Computed values

When GaY2BP4 (Pm) is calculated with DFT-PBEsol, the average volume per atom is 18.6 Å³/atom.